Computed values

bixbyite In2O3 [Ia-3], Be substituting for In (Be_In), charge +1, spin 1, on the In site with 6 O at a mean 2.19 Å, about C1 symmetry, nucleus: In with 6 O at 2.14 to 2.32 Å, 2.14 Å from the atom with the most spin / PBEsol on HSE06 geometries (remark: a lower, rearranged state exists; the sign means little, as η is near 1) / e²Qq/h of ¹¹⁵In: 69.6 MHz